Calculations on holes in Si3C (P-4m2) with r2SCAN + spin-orbit coupling (remark: The undoped crystal's own electrons and holes change the coefficient by 10 μV/K or more up to 10²⁰ per cm³ at 300 K, up to 10²¹ at 600 K and up to 10²¹ at 900 K, and the second set's often at heavier doping and lower temperature too. Those values hang on the overlap, and on giving electrons and holes the same relaxation time. r2SCAN can close a real gap. HSE06 gives these bands no gap) yield a Seebeck coefficient at 300 K (doping 1e+18 per cm³) of 12 μV/K, a Seebeck coefficient at 300 K (doping 1e+19 per cm³) of 13 μV/K, a Seebeck coefficient at 300 K (doping 1e+20 per cm³) of 22 μV/K and a Seebeck coefficient at 300 K (doping 1e+21 per cm³) of 52 μV/K.
With r2SCAN + spin-orbit coupling, we obtain for conduction electrons in InCuSeS (I2₁2₁2₁, #24) (remark: The undoped crystal's own electrons and holes change the coefficient by 10 μV/K or more up to 10¹⁸ per cm³ at 600 K and up to 10¹⁹ at 900 K, and the second set's often at heavier doping and lower temperature too. Those values hang on the gap, and on giving electrons and holes the same relaxation time. r2SCAN usually makes a gap too narrow. HSE06 gives these bands a gap of 0.97 eV) a Seebeck coefficient at 300 K (doping 1e+18 per cm³) of -145 μV/K and a Seebeck coefficient at 300 K (doping 1e+19 per cm³) of -54 μV/K.